Calculated properties

Compound; Space group; Case; Theory; Remark; Result
decomposition of surface-bound CH3CHO to surface-bound CH3CO and hydrogen adatom on Ru(0001); -; -; harmonic transition-state theory on r2SCAN+rVV10//rev-vdW-DF2; the same calculation in rev-vdW-DF2 missed its lab check on barriers; "log10 of the forward rate constant in s⁻¹ (200 °C) 13.0; log10 of the forward rate constant in s⁻¹ (300 °C) 13.1; log10 of the forward rate constant in s⁻¹ (400 °C) 13.1; log10 of the backward rate constant in s⁻¹ (300 °C, per site at unit coverages) 5.6; log10 of the reaction probability per collision from the gas (300 °C) 0.0"
bare (001) surface of C54-TiSi2; -; "surface Ti atom (bonded to 8 Si, and to N of the adsorbate; 0.1 Å above the adsorbate-free surface's top heavy atom) beside intact adsorbed NMe3, coverage 0.64 per nm²"; PBEsol ΔSCF on r2SCAN+rVV10 geometries; "its lab check passed, but had no case like this; the thin slab distorts; the surface is metastable, as it has a lower form; its calibration, in a metal, may not carry over"; core-level Ti 2p3/2 binding energy (from the Fermi level, calibrated to one measured line) 454.05 eV
aluminum nitride (AlN); -; As_Al, charge +2, atom: N with 1 As at 1.82 Å and 3 Al at 1.97 to 1.99 Å, 1.8 Å from the defect; r2SCAN; -; "Bader charge of N (ground state) -1.97 e; change in the Bader charge of N (from the perfect crystal) 0.43 e"
an intermediate of the gas-phase abstraction MoO2I2 + H → MoO2I + HI; -; doublet, with both the old and the new bonds; PW6B95-D3(BJ)//ωB97X-D3(BJ); not checked against measurements; enthalpy at 298 K relative to the separated reactants -73.3 kJ/mol
Pb on Sn's site in free-standing monolayer 1T-SnS2; -; -; r2SCAN+rVV10 + spin-orbit coupling; such values missed their lab check; "transition level above valence band (0/-1) 1.76 eV; transition level below conduction band (0/-1) 0.19 eV; transition level relative to the vacuum level (0/-1) -5.35 eV; transition level above valence band (-1/-2) 2.41 eV; transition level below conduction band (-1/-2) -0.45 eV; transition level relative to the vacuum level (-1/-2) -4.70 eV"
Re in the Mo Σ17 (530)[001] symmetric tilt GB (bcc); -; one solute atom per 0.87 nm²; RPBE; only its sign in r2SCAN was checked against measurements; Rice-Wang change in the work of separation per solute atom (negative if embrittling) (solute left where the cleavage finds it) 0.46 eV
perovskite-structured BaTiO3; -; (001) film at +1% biaxial strain, space group Amm2, pseudocubic axes a ≤ b; PBEsol; not checked against measurements; "lattice constant a 4.030 Å; lattice constant b 4.030 Å; lattice constant c 3.937 Å; volume per formula unit 63.93 Å³; mean bond angle at the anions that join octahedra 172.2 degrees"
aqueous-phase [Cu(NH3)2(OH)(H2O)2]+; -; square pyramidal, doublet; ωB97M-V/SMD//B3LYP-D4 with 12 explicit outer waters; -; total intrinsic atomic orbital charge on the outer waters 0.04 e
amorphous In-Zn oxide (In:Zn = 1:1); -; "O atom (bonded to 2 In and 1 Zn; 3.86 Å from the defect) at interstitial H (charge -1; as H on metal; nearest metals In at 1.8 Å, Zn at 1.9 Å, In at 2.5 Å, In at 2.8 Å and Zn at 2.8 Å)"; HSE06 on r2SCAN geometries; "such values missed their lab check; a learned potential made the glass; usually not the lowest form at this charge"; quadrupole coupling C_Q of ¹⁷O 3.93 MHz
butanal adsorbed on Si(100)-(2×1), with one OH and one H on each dimer, and every OH on the same side of the row; -; coverage 0.85 per nm², reacted: its O on 1 Si, 1 of its C on 1 Si, inserted into a surface bond, and in the surface 1 Si-Si bond opened; rev-vdW-DF2//r2SCAN+rVV10; "not checked against measurements; other products may be lower"; reactive adsorption energy from the gas (negative if exothermic) -1.69 eV
Nb5B6; Cmmm, #65; r2SCAN structure, axes a < c < b; LAK + Boltzmann transport with a constant relaxation time; the same calculation in r2SCAN missed its lab check on Hall coefficients for a constant mean free path; "ordinary weak-field Hall coefficient at 295 K (negative if electron-like) (field along a) -6.27 ×10⁻¹⁰ m³/C; ordinary weak-field Hall coefficient at 295 K (negative if electron-like) (field along b) -2.49 ×10⁻¹⁰ m³/C; ordinary weak-field Hall coefficient at 295 K (negative if electron-like) (field along c) -0.969 ×10⁻¹⁰ m³/C; ordinary weak-field Hall coefficient at 295 K (negative if electron-like) (averaged over directions) -3.24 ×10⁻¹⁰ m³/C"
free-standing ZrO2 slab (parent phase: antipolar orthorhombic Pbca, orientation: (100), cation layers: 3); -; indexed on a 10.1 × 5.3 × 5.1 Å cell, bare; r2SCAN+rVV10; "not checked against measurements; it may have no barrier to the lower form; only metastable"; "mean bond length of O bound to 2 cations (at the face with the lower vacuum level) 1.99 Å; mean Bader charge of O bound to 2 cations (at the face with the lower vacuum level) -1.23 e; mean bond length of O bound to 4 cations (at the face with the lower vacuum level) 2.25 Å; mean Bader charge of O bound to 4 cations (at the face with the lower vacuum level) -1.37 e"
near-interface oxygen vacancy in a-HfO2/a-InGaZn4O7; -; 5.5 Å into the amorphous HfO2 from interface 2, total charge +2, reaction: H in the O vacancy + H on a nearby anion → the vacancy + H2; r2SCAN; "one path at one site in one model; the H2 is bound to the site; the reactants have a lower arrangement; not checked against measurements"; reaction energy (final less initial state) 1.28 eV
gas-phase reaction Co(SiCl3)(CO)4 → Co(SiCl3)(CO)3 + CO; -; -; a collision-limit estimate on r2SCAN-D4//PBE0-D3(BJ); "not checked against measurements; a ground state's spin is unsure"; "log10 of an upper bound on the high-pressure rate constant in s⁻¹ (200 °C) 0.2; log10 of an upper bound on the high-pressure rate constant in s⁻¹ (300 °C) 3.4; log10 of an upper bound on the high-pressure rate constant in s⁻¹ (400 °C) 5.6"
amorphous Si3N4 surface with 4.3 NH2 nm⁻² and 4.3 NH nm⁻²; -; reaction N-H* + SiMe2(C2H4CF3)(NMe2) → N-SiMe2(C2H4CF3)* + HNMe2 (SiMe2(C2H4CF3)(NMe2) = (dimethylamino)dimethyl(3,3,3-trifluoropropyl)silane), 1.16 nm² cell, gas at 10 Pa; transition-state theory on ωB97M-V//r2SCAN+rVV10; "r2SCAN+rVV10 missed its lab check on sticking probabilities; its edge-sharing tetrahedra may be unusually reactive; one patch of a glass that a learned potential made; the slab has a lower form"; "log10 of the net rate per site in s⁻¹, ignoring competing reactions (150 °C) -10.1; log10 of the net rate per site in s⁻¹, ignoring competing reactions (250 °C) -8.9; log10 of the net rate per site in s⁻¹, ignoring competing reactions (350 °C) -8.1; log10 of the net rate per site in s⁻¹, ignoring competing reactions (450 °C) -7.5"
magnesium aluminum oxide spinel; Fd-3m, #227; Cr_Al; DD-RSH-CAM; -; "distance from the Cr atom to its nearest neighbour, O (charge -1) 2.05 Å; displacement of the Cr atom from the lattice site (charge -1) 0.00 Å"